DFT results

r2SCAN+rVV10 gives TiCl₂ (titanium dichloride) [No. 42] ((010) biaxial strain, ε = -0.5%) a calculated band gap of 0.86 eV.

HSE06+D3(BJ) predicts that Nb3VSe10 [Pm] (+2% biaxial strain in the (001) plane, other dimensions held) has a calculated smallest direct gap of 0.501 eV.